First-principles data

Formula  System  Method  Remark  Highest filled level relative to the polar Pca21 phase's (aligned at the anions) [eV]  Lowest empty level relative to the polar Pca21 phase's (aligned at the anions) [eV]
yttrium-doped Hf0.25Zr0.75O2, antipolar orthorhombic phase (Pbca), 6.25% of cation sites doped, 1.56% of oxygen sites vacant as compensation  0 GPa, Zr23Hf7Y2O63 quasirandom supercell, single configuration  HSE06 on r2SCAN+rVV10 geometries  not checked against measurements  -0.10  0.02
Pbcn-phase Hf0.75Zr0.25O2 with Si substituting 3.12% of the cations  0 GPa, Hf23Zr8SiO64 quasirandom supercell, single configuration  HSE06 on r2SCAN+rVV10 geometries  not checked against measurements  -0.27  -0.02
K-doped monoclinic HfO2 (P21/c) with K on 6.25% of cation sites and charge-compensating vacancies on 4.69% of O sites  0 GPa, Hf30K2O61 quasirandom supercell, single configuration  HSE06 on r2SCAN+rVV10 geometries  not checked against measurements; the polar phase is strongly distorted  -0.27  -0.53
Pr-doped monoclinic ZrO2 (P21/c) with Pr on 6.25% of cation sites and charge-compensating vacancies on 1.56% of O sites  0 GPa, Zr30Pr2O63 quasirandom supercell, single configuration  HSE06 on r2SCAN+rVV10 geometries  not checked against measurements; 4f levels left out  -0.03  0.09
antipolar orthorhombic Pbca ZrO2 with cation fractions of 3.12% strontium and 6.25% tantalum  0 GPa, Zr29Ta2SrO64 quasirandom supercell, single configuration  HSE06 on r2SCAN+rVV10 geometries  not checked against measurements  -0.01  -0.12
La-doped t-HfO2 (P42/nmc, 12.5% cation substitution, 3.12% of O sites vacant for charge compensation, dopants filling successive cation planes normal to the polar-phase c axis)  fully relaxed Hf28La4O62 supercell  HSE06 on r2SCAN+rVV10 geometries  not checked against measurements; the polar phase is strongly distorted; the tetragonal cell is distorted, and is tetragonal only on average  -0.19  0.32
antipolar orthorhombic Hf0.5Zr0.5O2 (Pbca) with 6.25% of the cations replaced by Al and 3.12% of the anions by F  0 GPa, Hf15Zr15Al2O62F2 quasirandom supercell, single configuration  HSE06 on r2SCAN+rVV10 geometries  not checked against measurements  0.09  -0.17
HfO2 in the monoclinic P21/c phase, anion-doped with Se on 1.56% of anion sites  fully relaxed Hf32O63Se supercell  HSE06 on r2SCAN+rVV10 geometries  not checked against measurements  0.01  -0.23